Relaxed structures from a DFT study of an N vacancy near the interface of pseudomorphic Al0.5Ga0.5N on GaN(0001)

They can include metastable forms and reference structures, such as a clean host or a free molecule. Learned potentials proposed many of the starting structures, and made any amorphous part.

A periodic cell (Al40Ga120N159, charge -1), relaxed in r2SCAN:
319
Lattice="12.7344 0 0 0 11.0283 0 0 0 25.6158" pbc="T T T"
N 3.173 1.795 0.718
N 6.359 1.817 0.738
N 9.54 1.821 0.685
N 12.728 1.821 0.737
N 1.565 4.585 0.706
N 4.769 4.58 0.722
N 7.952 4.58 0.684
N 11.132 4.579 0.73
N 3.186 7.328 0.702
N 6.351 7.327 0.655
N 9.544 7.338 0.725
N 12.724 7.335 0.682
N 1.585 10.084 0.732
N 4.768 10.084 0.682
N 7.954 10.092 0.727
N 11.133 10.092 0.683
Ga 4.765 0.888 1.346
Ga 7.956 0.904 1.348
Ga 11.128 0.9 1.336
Ga 3.166 3.653 1.315
Ga 6.361 3.665 1.337
Ga 9.536 3.659 1.335
Ga 1.582 6.418 1.33
Ga 4.773 6.412 1.338
Ga 7.942 6.415 1.323
Ga 11.14 6.419 1.344
Ga 3.184 9.165 1.337
Ga 6.354 9.161 1.322
Ga 9.549 9.177 1.344
Ga 12.72 9.168 1.334
Ga 1.584 0.894 1.359
Ga 12.726 3.663 1.355
N 1.583 0.904 3.314
N 4.77 0.901 3.306
N 7.956 0.907 3.306
N 11.133 0.906 3.299
N 3.175 3.662 3.291
N 6.363 3.665 3.3
N 9.542 3.663 3.298
N 12.726 3.664 3.312
N 1.586 6.425 3.296
N 4.771 6.423 3.299
N 7.949 6.422 3.289
N 11.138 6.422 3.303
N 3.18 9.176 3.299
N 6.36 9.173 3.289
N 9.547 9.18 3.303
N 12.725 9.177 3.297
Ga 3.178 1.828 3.928
Ga 6.362 1.827 3.928
Ga 9.545 1.827 3.934
Ga 12.725 1.825 3.934
Ga 1.588 4.585 3.926
Ga 4.766 4.581 3.921
Ga 7.952 4.585 3.928
Ga 11.134 4.584 3.931
Ga 3.179 7.34 3.928
Ga 6.362 7.34 3.929
Ga 9.543 7.34 3.925
Ga 12.729 7.341 3.932
Ga 1.586 10.093 3.93
Ga 4.771 10.093 3.93
Ga 7.951 10.096 3.926
Ga 11.137 10.098 3.933
N 3.179 1.833 5.889
N 6.364 1.833 5.888
N 9.547 1.833 5.892
N 12.729 1.832 5.893
N 1.588 4.59 5.888
N 4.771 4.589 5.885
N 7.955 4.59 5.888
N 11.137 4.59 5.89
N 3.18 7.346 5.888
N 6.364 7.346 5.888
N 9.546 7.347 5.886
N 12.73 7.347 5.891
N 1.588 10.102 5.89
N 4.772 10.102 5.89
N 7.954 10.103 5.887
N 11.139 10.104 5.892
Ga 1.588 0.913 6.521
Ga 4.772 0.914 6.519
Ga 7.954 0.914 6.522
Ga 11.139 0.914 6.525
Ga 3.18 3.672 6.519
Ga 6.362 3.672 6.52
Ga 9.546 3.672 6.522
Ga 12.73 3.672 6.522
Ga 1.588 6.428 6.521
Ga 4.771 6.427 6.52
Ga 7.956 6.428 6.521
Ga 11.138 6.428 6.522
Ga 3.18 9.184 6.523
Ga 6.364 9.185 6.521
Ga 9.546 9.185 6.521
Ga 12.731 9.185 6.523
N 1.589 0.921 8.48
N 4.774 0.921 8.475
N 7.957 0.921 8.48
N 11.141 0.92 8.481
N 3.182 3.678 8.476
N 6.365 3.678 8.478
N 9.55 3.677 8.479
N 12.732 3.677 8.481
N 1.589 6.434 8.477
N 4.773 6.435 8.479
N 7.958 6.435 8.477
N 11.14 6.434 8.48
N 3.181 9.192 8.481
N 6.366 9.192 8.477
N 9.549 9.191 8.48
N 12.732 9.192 8.479
Ga 3.183 1.841 9.112
Ga 6.364 1.839 9.114
Ga 9.55 1.841 9.115
Ga 12.732 1.84 9.118
Ga 1.591 4.597 9.112
Ga 4.772 4.596 9.114
Ga 7.959 4.597 9.112
Ga 11.14 4.596 9.117
Ga -0.001 7.354 9.114
Ga 3.18 7.353 9.114
Ga 6.367 7.355 9.111
Ga 9.549 7.354 9.115
Ga 1.588 10.112 9.116
Ga 4.775 10.113 9.11
Ga 7.957 10.111 9.115
Ga 11.142 10.112 9.115
N 3.186 1.848 11.065
N 6.365 1.845 11.071
N 9.554 1.848 11.069
N 12.732 1.846 11.076
N 1.594 4.603 11.065
N 4.774 4.602 11.069
N 7.963 4.603 11.064
N 11.142 4.601 11.075
N 0.002 7.361 11.067
N 3.18 7.359 11.07
N 6.371 7.363 11.064
N 9.551 7.359 11.072
N 1.588 10.119 11.072
N 4.778 10.122 11.063
N 7.96 10.118 11.071
N 11.146 10.119 11.069
Ga 1.595 0.931 11.708
Ga 4.773 0.929 11.715
Ga 7.961 0.93 11.706
Ga 11.142 0.927 11.718
Ga 0.003 3.686 11.709
Ga 3.182 3.684 11.714
Ga 6.37 3.686 11.702
Ga 9.55 3.684 11.718
Ga 1.588 6.438 11.712
Ga 4.777 6.443 11.699
Ga 7.96 6.439 11.709
Ga 11.145 6.441 11.707
Ga -0.001 9.197 11.716
Ga 3.185 9.203 11.698
Ga 6.366 9.202 11.707
Ga 9.553 9.2 11.705
N 6.403 3.71 13.649
N 4.81 6.471 13.646
N 3.217 9.231 13.644
N 4.746 0.921 13.678
N 11.115 0.915 13.682
N 1.628 0.957 13.658
N 7.994 0.956 13.656
N 0.037 3.71 13.66
N 3.156 3.674 13.673
N 9.525 3.673 13.681
N 1.559 6.424 13.672
N 7.936 6.427 13.668
N 11.178 6.463 13.657
N 6.34 9.195 13.666
N 9.586 9.222 13.655
N 12.706 9.185 13.679
Al 6.379 7.373 14.243
Ga 0.005 1.856 14.286
Al 3.188 1.861 14.275
Ga 6.371 1.859 14.282
Al 9.555 1.855 14.27
Al 1.601 4.607 14.275
Ga 4.78 4.612 14.273
Al 7.962 4.609 14.267
Ga 11.15 4.608 14.288
Al 0.004 7.364 14.267
Ga 3.179 7.374 14.259
Ga 9.556 7.366 14.279
Ga 1.596 10.129 14.277
Al 4.778 10.128 14.259
Ga 7.965 10.128 14.276
Al 11.147 10.123 14.268
N 6.361 7.366 16.122
N 4.746 10.112 16.148
N 9.524 1.841 16.162
N 0.033 1.877 16.239
N 3.158 1.853 16.167
N 6.399 1.882 16.234
N 1.577 4.588 16.168
N 4.814 4.648 16.216
N 7.929 4.593 16.158
N 11.181 4.626 16.244
N 12.706 7.348 16.159
N 3.198 7.402 16.199
N 9.589 7.386 16.233
N 11.115 10.108 16.16
N 1.622 10.153 16.229
N 7.998 10.151 16.228
Al 4.786 6.487 16.745
Al 1.605 0.949 16.808
Ga 4.769 0.937 16.811
Al 7.966 0.947 16.804
Ga 11.14 0.933 16.814
Al 0.023 3.699 16.823
Al 6.362 3.712 16.82
Ga 9.542 3.693 16.823
Ga 1.593 6.44 16.811
Ga 7.953 6.445 16.804
Al 11.154 6.451 16.808
Ga -0.001 9.201 16.81
Al 3.19 9.217 16.795
Ga 6.364 9.208 16.799
Al 9.56 9.21 16.803
Ga 3.212 3.71 16.86
N 4.821 6.614 18.578
N 1.631 0.966 18.693
N 8 0.965 18.692
N 0.062 3.716 18.717
N 6.393 3.723 18.7
N 11.185 6.463 18.698
N 9.591 9.223 18.694
N 3.211 9.254 18.683
N 4.747 0.918 18.761
N 11.115 0.914 18.771
N 3.217 3.703 18.812
N 9.519 3.68 18.783
N 1.571 6.423 18.766
N 7.931 6.429 18.761
N 6.354 9.22 18.751
N 12.707 9.181 18.767
Ga 0.018 1.858 19.348
Ga 6.367 1.873 19.329
Al 9.548 1.853 19.341
Ga 11.164 4.608 19.349
Al 0.008 7.352 19.34
Ga 3.2 7.391 19.3
Al 6.37 7.395 19.304
Ga 9.562 7.363 19.336
Ga 1.602 10.14 19.34
Al 4.774 10.128 19.33
Ga 7.975 10.142 19.335
Al 11.143 10.115 19.338
Al 3.193 1.867 19.358
Al 1.646 4.596 19.383
Al 7.926 4.601 19.357
Ga 4.856 4.816 19.509
N 3.113 1.722 21.227
N 9.513 1.816 21.232
N 12.706 7.306 21.23
N 6.368 7.384 21.202
N 4.741 10.073 21.222
N 11.107 10.079 21.23
N 0.026 1.843 21.308
N 6.396 1.813 21.287
N 1.638 4.533 21.271
N 7.844 4.546 21.255
N 11.178 4.597 21.309
N 3.206 7.377 21.268
N 9.584 7.353 21.297
N 1.607 10.102 21.301
N 8.007 10.133 21.297
Al 4.803 6.434 21.706
Al 1.581 0.892 21.878
Ga 4.747 0.898 21.865
Al 7.965 0.918 21.866
Ga 11.13 0.909 21.868
Al 6.22 3.607 21.907
Al 0.047 3.668 21.875
Ga 9.514 3.668 21.868
Ga 1.607 6.385 21.861
Ga 7.934 6.412 21.853
Al 11.151 6.418 21.867
Al 3.186 9.184 21.857
Ga 6.367 9.204 21.86
Al 9.555 9.18 21.863
Ga 12.723 9.159 21.863
Ga 3.421 3.568 21.963
N 4.813 6.393 23.657
N 1.609 0.901 23.778
N 4.728 0.873 23.837
N 7.986 0.922 23.766
N 11.098 0.882 23.83
N 9.508 3.64 23.829
N 0.018 3.676 23.773
N 6.407 3.67 23.799
N 1.552 6.389 23.827
N 7.923 6.395 23.817
N 11.173 6.436 23.765
N 12.689 9.146 23.827
N 3.217 9.183 23.757
N 6.327 9.151 23.822
N 9.581 9.194 23.761
N 3.088 3.596 23.954
Ga 3.198 7.312 24.348
Al 3.157 1.793 24.436
Ga 6.358 1.813 24.399
Al 9.538 1.821 24.399
Ga 12.732 1.822 24.395
Ga 4.746 4.548 24.362
Al 1.567 4.566 24.416
Al 7.95 4.577 24.396
Ga 11.137 4.578 24.386
Al 6.349 7.315 24.357
Ga 9.549 7.338 24.383
Al 12.729 7.329 24.395
Ga 1.589 10.078 24.39
Al 4.766 10.084 24.395
Ga 7.957 10.092 24.387
Al 11.133 10.09 24.396

A periodic cell (Al40Ga120N159, net moment 1 μB), relaxed in r2SCAN:
319
Lattice="12.7344 0 0 0 11.0283 0 0 0 25.6158" pbc="T T T"
N 0.008 1.843 0.723
N 3.188 1.849 0.658
N 6.375 1.844 0.726
N 9.557 1.842 0.684
N 1.605 4.595 0.658
N 4.785 4.601 0.713
N 7.968 4.601 0.686
N 11.155 4.601 0.727
N 0.008 7.354 0.679
N 3.192 7.358 0.725
N 6.376 7.359 0.687
N 9.563 7.359 0.729
N 1.602 10.116 0.724
N 4.779 10.115 0.68
N 7.969 10.117 0.73
N 11.149 10.112 0.682
Ga 1.607 0.93 1.34
Ga 4.772 0.925 1.33
Ga 11.145 0.92 1.338
Ga 0.019 3.684 1.341
Ga 3.188 3.679 1.33
Ga 6.379 3.685 1.345
Ga 9.556 3.677 1.34
Ga 1.595 6.429 1.329
Ga 4.788 6.44 1.345
Ga 7.964 6.437 1.342
Ga 0.003 9.191 1.336
Ga 3.195 9.198 1.349
Ga 6.368 9.196 1.34
Ga 7.971 0.928 1.352
Ga 11.158 6.441 1.35
Ga 9.564 9.199 1.352
N 1.6 0.924 3.297
N 4.776 0.922 3.291
N 7.965 0.924 3.306
N 11.146 0.921 3.297
N 0.009 3.681 3.298
N 3.187 3.678 3.289
N 6.373 3.681 3.3
N 9.555 3.678 3.298
N 1.595 6.432 3.29
N 4.782 6.437 3.3
N 7.962 6.436 3.299
N 11.149 6.437 3.304
N 0.003 9.192 3.295
N 3.19 9.194 3.303
N 6.369 9.194 3.298
N 9.557 9.195 3.306
Ga 0.005 1.841 3.928
Ga 3.188 1.842 3.933
Ga 6.369 1.841 3.93
Ga 9.556 1.841 3.937
Ga 1.598 4.598 3.933
Ga 4.779 4.598 3.93
Ga 7.964 4.598 3.936
Ga 11.148 4.597 3.931
Ga 0.007 7.354 3.934
Ga 3.187 7.353 3.929
Ga 6.372 7.356 3.936
Ga 9.555 7.355 3.935
Ga 1.596 10.113 3.929
Ga 4.779 10.114 3.934
Ga 7.962 10.112 3.934
Ga 11.149 10.112 3.936
N 0.001 1.839 5.888
N 3.185 1.839 5.89
N 6.367 1.839 5.889
N 9.552 1.839 5.893
N 1.594 4.596 5.89
N 4.776 4.596 5.889
N 7.96 4.596 5.892
N 11.144 4.595 5.889
N 0.002 7.353 5.891
N 3.184 7.352 5.888
N 6.368 7.353 5.892
N 9.552 7.353 5.892
N 1.593 10.11 5.888
N 4.777 10.111 5.891
N 7.96 10.11 5.892
N 11.144 10.11 5.893
Ga 1.592 0.919 6.524
Ga 4.776 0.92 6.526
Ga 7.959 0.92 6.526
Ga 11.144 0.92 6.525
Ga 0.001 3.676 6.525
Ga 3.185 3.677 6.525
Ga 6.367 3.676 6.525
Ga 9.552 3.677 6.526
Ga 1.593 6.434 6.525
Ga 4.775 6.433 6.525
Ga 7.96 6.434 6.526
Ga 11.143 6.433 6.525
Ga 0.002 9.191 6.525
Ga 3.184 9.191 6.524
Ga 6.368 9.191 6.526
Ga 9.551 9.191 6.527
N 1.589 0.917 8.483
N 4.773 0.917 8.482
N 7.955 0.917 8.485
N 11.139 0.918 8.482
N 3.181 3.675 8.481
N 6.364 3.675 8.484
N 9.547 3.675 8.482
N 12.731 3.675 8.483
N 1.59 6.432 8.481
N 4.773 6.431 8.484
N 7.956 6.432 8.482
N 11.139 6.432 8.484
N 3.181 9.188 8.483
N 6.364 9.188 8.483
N 9.547 9.188 8.486
N 12.732 9.189 8.481
Ga 3.182 1.837 9.116
Ga 6.363 1.836 9.119
Ga 9.548 1.837 9.117
Ga 12.73 1.835 9.117
Ga 1.59 4.594 9.116
Ga 4.771 4.593 9.119
Ga 7.957 4.594 9.117
Ga 11.138 4.593 9.118
Ga 3.18 7.35 9.118
Ga 9.546 7.35 9.12
Ga 6.365 7.351 9.118
Ga 12.733 7.351 9.116
Ga 1.588 10.106 9.118
Ga 4.774 10.108 9.117
Ga 7.954 10.107 9.12
Ga 11.141 10.108 9.116
N 3.18 1.835 11.072
N 6.359 1.834 11.078
N 9.545 1.836 11.073
N 12.726 1.832 11.076
N 1.588 4.593 11.072
N 4.767 4.59 11.078
N 7.954 4.593 11.073
N 11.132 4.59 11.077
N 3.176 7.347 11.077
N 6.363 7.349 11.074
N 9.54 7.347 11.079
N 12.731 7.349 11.071
N 1.585 10.102 11.076
N 4.772 10.106 11.074
N 7.949 10.104 11.08
N 11.138 10.106 11.071
Ga 1.587 0.915 11.703
Ga 4.769 0.914 11.717
Ga 7.952 0.917 11.708
Ga 11.133 0.914 11.714
Ga 3.175 3.671 11.716
Ga 6.361 3.673 11.708
Ga 9.54 3.672 11.718
Ga 12.728 3.673 11.702
Ga 1.585 6.429 11.716
Ga 4.771 6.43 11.708
Ga 7.949 6.428 11.722
Ga 11.137 6.431 11.705
Ga 3.179 9.185 11.707
Ga 6.359 9.183 11.72
Ga 9.545 9.187 11.706
Ga 12.726 9.185 11.715
N 1.614 0.929 13.655
N 4.739 0.895 13.684
N 7.979 0.933 13.663
N 11.1 0.896 13.681
N 0.02 3.689 13.655
N 3.142 3.652 13.682
N 6.388 3.69 13.661
N 9.506 3.654 13.686
N 1.554 6.412 13.682
N 4.799 6.444 13.661
N 7.917 6.409 13.691
N 11.165 6.447 13.658
N 3.208 9.2 13.661
N 6.328 9.163 13.689
N 9.573 9.204 13.66
N 12.694 9.167 13.681
Al 3.175 1.829 14.26
Ga 6.358 1.838 14.285
Al 9.54 1.833 14.265
Ga 12.726 1.832 14.271
Al 1.58 4.591 14.259
Ga 4.766 4.59 14.281
Al 7.944 4.588 14.276
Ga 11.132 4.591 14.274
Ga 3.181 7.344 14.285
Al 6.354 7.343 14.277
Ga 9.543 7.348 14.278
Al 12.726 7.347 14.263
Ga 1.586 10.101 14.275
Al 4.767 10.103 14.267
Ga 7.951 10.106 14.279
Al 11.134 10.104 14.263
N 0.018 1.847 16.228
N 3.139 1.803 16.151
N 9.505 1.813 16.16
N 6.384 1.859 16.248
N 1.54 4.572 16.151
N 4.786 4.601 16.238
N 7.902 4.567 16.176
N 11.156 4.607 16.231
N 6.315 7.319 16.178
N 12.691 7.326 16.158
N 3.212 7.355 16.248
N 9.569 7.365 16.236
N 1.614 10.112 16.233
N 4.733 10.082 16.162
N 7.977 10.123 16.238
N 11.1 10.084 16.158
Al 1.583 0.909 16.792
Ga 4.757 0.907 16.805
Al 7.95 0.92 16.805
Ga 11.123 0.908 16.802
Ga 3.154 3.658 16.791
Al 6.34 3.681 16.832
Ga 9.528 3.666 16.804
Al 12.723 3.671 16.791
Ga 1.574 6.421 16.803
Al 4.768 6.407 16.834
Ga 7.942 6.424 16.811
Al 11.137 6.43 16.8
Al 3.182 9.181 16.805
Ga 6.349 9.179 16.807
Al 9.545 9.189 16.801
Ga 12.717 9.178 16.803
N 1.607 0.916 18.684
N 7.979 0.944 18.701
N 3.096 3.623 18.73
N 0.009 3.686 18.683
N 6.357 3.71 18.746
N 4.803 6.407 18.748
N 11.171 6.449 18.694
N 3.216 9.196 18.702
N 9.578 9.21 18.695
N 4.736 0.893 18.764
N 11.098 0.895 18.761
N 9.502 3.654 18.76
N 1.553 6.41 18.762
N 7.925 6.414 18.768
N 6.328 9.165 18.763
N 12.693 9.163 18.762
Al 3.157 1.81 19.316
Ga 6.359 1.848 19.346
Al 9.538 1.835 19.333
Ga 12.731 1.834 19.327
Al 1.558 4.583 19.315
Al 7.945 4.597 19.337
Ga 11.136 4.595 19.332
Ga 3.19 7.34 19.345
Al 6.363 7.344 19.339
Al 12.725 7.343 19.332
Ga 9.556 7.357 19.337
Ga 1.591 10.098 19.333
Al 4.768 10.101 19.335
Ga 7.959 10.115 19.334
Al 11.133 10.103 19.332
Ga 4.695 4.545 19.481
N 3.129 1.774 21.204
N 9.521 1.825 21.226
N 1.524 4.578 21.204
N 7.986 4.593 21.224
N 12.713 7.33 21.224
N 6.383 7.389 21.225
N 4.749 10.098 21.228
N 11.113 10.089 21.224
N 0.029 1.848 21.29
N 6.39 1.911 21.309
N 11.186 4.617 21.293
N 3.26 7.339 21.308
N 9.598 7.383 21.298
N 1.628 10.106 21.295
N 8.001 10.159 21.296
Ga 3.194 3.674 21.73
Al 1.588 0.904 21.861
Ga 4.763 0.93 21.86
Al 7.966 0.95 21.869
Ga 11.134 0.911 21.863
Al 0.004 3.671 21.861
Ga 9.575 3.672 21.87
Al 6.439 3.754 21.887
Ga 1.598 6.419 21.858
Ga 7.969 6.441 21.87
Al 11.159 6.439 21.864
Al 4.883 6.468 21.889
Al 3.204 9.185 21.866
Ga 6.377 9.225 21.87
Al 9.561 9.205 21.866
Ga 12.728 9.178 21.865
N 3.18 3.672 23.744
N 1.633 0.943 23.754
N 4.75 0.905 23.817
N 11.114 0.903 23.823
N 8.003 0.95 23.762
N 0.047 3.698 23.755
N 6.421 3.703 23.77
N 9.53 3.662 23.829
N 1.568 6.419 23.816
N 7.939 6.423 23.829
N 4.825 6.471 23.773
N 11.189 6.458 23.76
N 3.228 9.216 23.759
N 6.344 9.183 23.828
N 9.594 9.219 23.761
N 12.707 9.174 23.824
Ga 0.012 1.844 24.388
Ga 6.379 1.843 24.391
Al 9.557 1.843 24.403
Al 3.191 1.851 24.367
Al 1.61 4.596 24.367
Ga 4.792 4.607 24.374
Al 7.976 4.606 24.408
Ga 11.163 4.603 24.393
Al 0.008 7.353 24.396
Ga 3.193 7.364 24.39
Al 6.385 7.365 24.409
Ga 9.57 7.364 24.393
Ga 1.605 10.117 24.388
Al 4.779 10.115 24.398
Ga 7.975 10.123 24.395
Al 11.148 10.112 24.4

A periodic cell (Al40Ga120N159, net moment 1 μB), relaxed in r2SCAN:
319
Lattice="12.7344 0 0 0 11.0283 0 0 0 25.6158" pbc="T T T"
N 3.172 1.817 0.699
N 6.359 1.834 0.721
N 9.539 1.83 0.68
N 12.727 1.83 0.732
N 1.571 4.591 0.697
N 4.767 4.589 0.719
N 7.945 4.586 0.672
N 11.132 4.589 0.728
N 3.182 7.341 0.714
N 6.353 7.34 0.665
N 9.543 7.347 0.724
N 12.724 7.344 0.681
N 1.586 10.097 0.728
N 4.767 10.098 0.679
N 7.952 10.104 0.724
N 11.133 10.101 0.681
Ga 4.764 0.904 1.342
Ga 7.954 0.916 1.347
Ga 11.127 0.909 1.339
Ga 3.166 3.663 1.331
Ga 6.361 3.674 1.347
Ga 9.533 3.667 1.335
Ga 1.579 6.426 1.339
Ga 4.773 6.425 1.347
Ga 7.943 6.423 1.331
Ga 11.139 6.429 1.35
Ga 3.183 9.181 1.346
Ga 6.354 9.176 1.331
Ga 9.548 9.187 1.348
Ga 12.72 9.179 1.339
Ga 1.585 0.908 1.357
Ga 12.725 3.671 1.357
N 1.585 0.912 3.309
N 4.769 0.911 3.299
N 7.953 0.915 3.301
N 11.133 0.913 3.297
N 3.175 3.669 3.294
N 6.362 3.672 3.3
N 9.54 3.67 3.295
N 12.727 3.671 3.309
N 1.585 6.429 3.297
N 4.771 6.428 3.3
N 7.95 6.427 3.29
N 11.138 6.429 3.304
N 3.18 9.184 3.301
N 6.359 9.182 3.291
N 9.546 9.186 3.302
N 12.725 9.184 3.297
Ga 3.178 1.833 3.934
Ga 6.361 1.833 3.933
Ga 9.544 1.834 3.935
Ga 12.726 1.831 3.936
Ga 1.587 4.591 3.934
Ga 4.767 4.589 3.93
Ga 7.952 4.591 3.934
Ga 11.133 4.59 3.933
Ga 3.178 7.346 3.933
Ga 6.362 7.347 3.934
Ga 9.543 7.347 3.93
Ga 12.729 7.348 3.937
Ga 1.585 10.101 3.934
Ga 4.771 10.102 3.935
Ga 7.951 10.104 3.93
Ga 11.137 10.105 3.936
N 3.18 1.835 5.891
N 6.363 1.836 5.89
N 9.547 1.836 5.891
N 12.73 1.835 5.892
N 1.588 4.593 5.891
N 4.771 4.592 5.888
N 7.955 4.593 5.89
N 11.137 4.592 5.891
N 3.18 7.349 5.89
N 6.364 7.349 5.89
N 9.546 7.349 5.888
N 12.73 7.35 5.893
N 1.588 10.105 5.891
N 4.772 10.106 5.891
N 7.954 10.107 5.888
N 11.139 10.107 5.892
Ga 1.588 0.916 6.525
Ga 4.772 0.917 6.524
Ga 7.955 0.916 6.525
Ga 11.139 0.917 6.527
Ga 3.18 3.674 6.524
Ga 6.363 3.674 6.525
Ga 9.547 3.674 6.525
Ga 12.73 3.674 6.525
Ga 1.588 6.431 6.525
Ga 4.772 6.43 6.525
Ga 7.955 6.431 6.525
Ga 11.138 6.431 6.525
Ga 3.18 9.187 6.526
Ga 6.364 9.188 6.525
Ga 9.546 9.188 6.524
Ga 12.731 9.188 6.526
N 1.59 0.919 8.483
N 4.774 0.919 8.48
N 7.957 0.919 8.483
N 11.141 0.919 8.482
N 3.182 3.676 8.48
N 6.365 3.676 8.483
N 9.55 3.676 8.481
N 12.733 3.676 8.483
N 1.59 6.433 8.481
N 4.774 6.433 8.483
N 7.958 6.433 8.48
N 11.141 6.433 8.483
N -0.001 9.19 8.482
N 3.182 9.19 8.484
N 6.366 9.191 8.48
N 9.549 9.19 8.483
Ga 3.184 1.839 9.115
Ga 6.365 1.838 9.117
Ga 9.551 1.839 9.116
Ga 12.732 1.838 9.119
Ga 1.592 4.596 9.115
Ga 4.773 4.595 9.117
Ga 7.959 4.596 9.115
Ga 11.141 4.595 9.118
Ga 0 7.353 9.116
Ga 3.181 7.352 9.118
Ga 6.367 7.353 9.114
Ga 9.549 7.352 9.117
Ga 1.589 10.11 9.118
Ga 4.775 10.111 9.115
Ga 7.957 10.109 9.117
Ga 11.142 10.11 9.116
N 0 1.84 11.078
N 3.187 1.843 11.07
N 6.366 1.839 11.076
N 9.555 1.842 11.071
N 1.596 4.599 11.07
N 4.775 4.597 11.075
N 7.963 4.599 11.07
N 11.143 4.596 11.077
N 0.004 7.356 11.071
N 3.182 7.354 11.076
N 6.371 7.357 11.069
N 9.551 7.354 11.075
N 1.59 10.112 11.077
N 4.779 10.114 11.07
N 7.959 10.111 11.075
N 11.146 10.113 11.071
Ga 1.596 0.924 11.707
Ga 4.774 0.922 11.716
Ga 7.962 0.923 11.704
Ga 11.143 0.921 11.715
Ga 0.004 3.68 11.707
Ga 3.183 3.678 11.715
Ga 6.37 3.68 11.703
Ga 9.551 3.678 11.715
Ga 1.591 6.434 11.715
Ga 4.778 6.437 11.703
Ga 7.959 6.435 11.712
Ga 11.146 6.437 11.705
Ga 0 9.192 11.715
Ga 3.186 9.195 11.703
Ga 6.367 9.193 11.712
Ga 9.554 9.194 11.704
N 1.629 0.946 13.661
N 4.747 0.909 13.682
N 7.995 0.944 13.657
N 11.117 0.907 13.682
N 0.039 3.701 13.661
N 3.158 3.665 13.68
N 6.404 3.7 13.656
N 9.526 3.664 13.682
N 1.564 6.418 13.682
N 7.934 6.42 13.678
N 4.811 6.459 13.655
N 11.179 6.456 13.658
N 3.218 9.216 13.655
N 6.34 9.18 13.678
N 9.587 9.214 13.657
N 12.708 9.178 13.682
Ga 0.006 1.846 14.279
Al 3.189 1.85 14.271
Ga 6.372 1.845 14.275
Al 9.556 1.844 14.263
Al 1.602 4.599 14.271
Ga 4.781 4.602 14.273
Al 7.965 4.601 14.262
Ga 11.151 4.601 14.278
Al 0.005 7.357 14.264
Ga 3.187 7.36 14.271
Al 6.374 7.36 14.256
Ga 9.557 7.358 14.274
Ga 1.597 10.118 14.276
Al 4.779 10.117 14.261
Ga 7.965 10.116 14.273
Al 11.148 10.115 14.263
N 6.346 7.345 16.148
N 3.159 1.839 16.169
N 9.525 1.827 16.159
N 0.036 1.864 16.237
N 6.402 1.864 16.233
N 1.577 4.579 16.169
N 4.817 4.626 16.227
N 7.934 4.583 16.157
N 11.183 4.618 16.238
N 12.708 7.339 16.159
N 3.213 7.38 16.226
N 9.588 7.376 16.233
N 1.626 10.139 16.234
N 4.747 10.099 16.156
N 7.996 10.135 16.231
N 11.116 10.097 16.159
Al 1.605 0.935 16.803
Ga 4.771 0.923 16.804
Al 7.97 0.93 16.796
Ga 11.142 0.922 16.805
Al 0.019 3.686 16.807
Ga 3.204 3.692 16.837
Al 6.375 3.69 16.798
Ga 9.55 3.679 16.805
Ga 1.59 6.433 16.805
Ga 7.957 6.436 16.799
Al 11.155 6.442 16.8
Al 4.787 6.45 16.781
Ga -0.001 9.193 16.804
Al 3.192 9.203 16.795
Ga 6.365 9.195 16.798
Al 9.561 9.2 16.797
N 8.002 0.947 18.69
N 1.636 0.955 18.696
N 0.056 3.704 18.702
N 6.42 3.698 18.687
N 4.817 6.509 18.658
N 11.185 6.458 18.694
N 3.219 9.226 18.689
N 9.591 9.216 18.692
N 4.747 0.907 18.763
N 11.117 0.906 18.765
N 3.205 3.689 18.808
N 9.53 3.666 18.767
N 1.566 6.417 18.765
N 7.934 6.421 18.76
N 6.344 9.189 18.758
N 12.708 9.177 18.764
Ga 0.015 1.849 19.338
Ga 6.377 1.848 19.315
Al 9.552 1.842 19.33
Al 3.191 1.853 19.347
Al 7.959 4.598 19.328
Ga 11.165 4.603 19.334
Al 0.003 7.352 19.333
Ga 3.193 7.37 19.309
Al 6.372 7.367 19.316
Ga 9.566 7.361 19.329
Ga 1.603 10.126 19.332
Al 4.774 10.115 19.328
Ga 7.974 10.123 19.328
Al 11.143 10.111 19.331
Al 1.617 4.595 19.354
Ga 4.858 4.681 19.448
N 3.129 1.784 21.232
N 9.512 1.818 21.224
N 1.573 4.558 21.244
N 7.91 4.57 21.226
N 12.702 7.323 21.226
N 6.348 7.353 21.213
N 4.739 10.084 21.222
N 11.106 10.085 21.224
N 0.026 1.849 21.3
N 6.385 1.851 21.281
N 11.177 4.609 21.297
N 3.213 7.36 21.277
N 9.584 7.367 21.292
N 1.617 10.114 21.295
N 7.993 10.134 21.291
Al 4.791 6.471 21.81
Al 1.584 0.908 21.872
Ga 4.748 0.91 21.865
Al 7.963 0.923 21.861
Ga 11.13 0.91 21.865
Ga 3.234 3.648 21.917
Al 0.012 3.67 21.872
Al 6.366 3.651 21.853
Ga 9.545 3.667 21.864
Ga 1.584 6.407 21.866
Ga 7.953 6.428 21.857
Al 11.149 6.431 21.865
Al 3.185 9.19 21.86
Ga 6.362 9.202 21.862
Al 9.555 9.191 21.863
Ga 12.722 9.175 21.863
N 6.384 3.698 23.739
N 4.809 6.422 23.707
N 1.613 0.92 23.768
N 4.728 0.888 23.825
N 7.982 0.937 23.756
N 11.097 0.892 23.824
N 9.504 3.65 23.821
N 0.018 3.687 23.767
N 1.549 6.401 23.825
N 7.921 6.408 23.814
N 11.171 6.447 23.76
N 3.215 9.195 23.755
N 6.326 9.161 23.819
N 9.579 9.206 23.758
N 12.69 9.16 23.823
N 3.104 3.624 23.897
Al 3.16 1.81 24.421
Ga 6.356 1.831 24.386
Al 9.538 1.83 24.398
Ga 12.729 1.831 24.396
Al 1.563 4.582 24.417
Ga 4.747 4.573 24.379
Al 7.946 4.591 24.39
Ga 11.135 4.591 24.392
Ga 3.182 7.337 24.376
Al 6.359 7.337 24.382
Al 12.724 7.342 24.399
Ga 9.551 7.351 24.388
Ga 1.587 10.095 24.392
Al 4.765 10.096 24.398
Ga 7.957 10.107 24.389
Al 11.132 10.101 24.398
